Calculated properties

According to AM05, a (110)-oriented surface of W2CoNi (#47) (8.6-Å-thick slab) (remark: doubtful: it includes the strain energy of another functional's geometry) has an E_surf of 3.21 J/m^2.
According to vdW-DF-cx, a (100)-oriented surface of PtPdSi (#119) (8.1-Å-thick slab) (remark: doubtful: it includes the strain energy of another functional's geometry) has an E_surf of 1.72 J/m^2.
At the GGA-PBEsol level, a (110)-oriented surface of NiCu2Al (#216) (4.0-Å-thick slab) shows an E_surf of 1.80 J/m^2.
According to MACE-MPA-0 (machine-learned potential), a (10-10)-oriented surface of WN (#186) (10.0-Å-thick slab) has an E_surf of 1.82 J/m^2.
At the GGA-PBE level, a (11-20)-oriented surface of Ga2PBi (#160) (4.2-Å-thick slab) shows an E_surf of 0.24 J/m^2.
According to r²SCAN, a (110)-oriented surface of NaHS (#11) (8.7-Å-thick slab) has an E_surf of 0.18 J/m^2.
At the r²SCAN level, a (11-20)-oriented surface of ordered In0.6Al0.4As (#160) (4.2-Å-thick slab) shows an E_surf of 0.52 J/m^2.
According to GGA-PBEsol, a (11-20)-oriented surface of Ti4C3N (#166) (4.5-Å-thick slab) has an E_surf of 3.88 J/m^2.